DFT results

r²SCAN+SOC gives ordered Pb₂CdTe₁.₅Se₁.₅ (C2, #5) (remark: doubtful: it includes the strain energy of another functional's geometry) a ΔH_mix relative to Pb₂CdSe₃ (Immm) and Pb₂CdTe₃ (Immm) of 12.82 meV/atom.